(-111) facet of monoclinic HfO2 bearing 2.3 terminal and 2.3 bridging hydroxyl (OH) groups per square nanometer, reaction O-H* + MoF6 → O-MoF5* + HF (with that O pulled off the surface), 1.31 nm² cell, gas at 10 Pa; transition-state theory on optB88-vdW//r2SCAN+rVV10 (remark: r2SCAN+rVV10 missed its lab check on sticking probabilities; a lower path may exist; includes a rearrangement of the surface; the adsorbed and transition states count from slightly different forms of the surface; the adsorbed molecule has a nearly broken bond; with estimated vibrations); Arrhenius activation energy of the reaction from the adsorbed state at 250 °C: 0.58 eV; decadic logarithm of the rate coefficient in s⁻¹ for reaction out of the adsorbed state at 250 °C: 7.6